DFT (r2SCAN) run on AlAs in #216, full screw dislocation, Burgers vector 1/2⟨110⟩, line along ⟨110⟩, core structure: shuffle set, in the middle of a six-membered ring, dipole array with cores 20 Å apart (remark: not checked against measurements) finished: minimum Al-As bond length in the core = 2.39 angstrom, longest Al–As bond length in the core = 2.67 angstrom